According to r2SCAN+rVV10, monoclinic Mg<sub>2</sub>CdSe<sub>3</sub> [Cc] has a volume per atom of 27 A^3/atom. At the r2SCAN+rVV10 level, tetragonal Cu<sub>2</sub>BeSiTe<sub>4</sub> [I-42m] shows a magnetization M of 0.0 μ_B/atom. At the r2SCAN+U+rVV10 level, alpha-copper(II) iodate shows a K<sub>0</sub> of 43 GPa. According to r2SCAN meta-GGA, a (102)-oriented surface of tetragonal In<sub>3</sub>GaP<sub>4</sub> [I-42m] has a surface formation energy of 0.8 J m⁻². At the HSE06 hybrid DFT level, tetragonal CdZn<sub>4</sub>Te<sub>5</sub> [I-4] (temperature: 300) shows a lattice thermal conductivity (LTC) along the highest-LTC direction, HSE06-BTE, 300 K of 8.68 W/mK, a Tr(κ<sub>L</sub>)/3 of the isotope-pure crystal at 300 K from the phonon Boltzmann equation with HSE06 of 8.78 W/mK, a τ<sub>4ph</sub>⁻¹/τ<sub>tot</sub>⁻¹ for heat-carrying phonons at T = 300 K (HSE06, Boltzmann equation) of 15.4 %, a Λ at κ<sub>cum</sub>/κ<sub>L</sub> = 0.5 (HSE06 phonon BTE, 300 K) of 198.5 nm, a κ<sub>L</sub> along a at 300 K (HSE06, BTE) of 8.68 W/mK and a κ<sub>L</sub> along b at 300 K (BTE, HSE06) of 8.68 W/mK. According to r2SCAN with the gap of HSE06, with independent particles, dysprosium aluminate perovskite has an imaginary part of the film's refractive index at 193 nm of 0.00 and an optical constant n of the film at a wavelength of 193 nm of 2.20. At the r2SCAN, intrinsic part, bands filled at 300 K level, tetragonal Hf<sub>3</sub>Ga<sub>2</sub> [P4/mbm] shows a r2SCAN SHC of -240 ħ/e S/cm and a r2SCAN spin Hall conductivity with spin polarization parallel to the spin current of 43 ħ/e S/cm. According to HSE06 hybrid DFT, monoclinic SnTaO<sub>3</sub> [C2] has a calculated E<sub>g</sub> (direct) of 0.10 eV.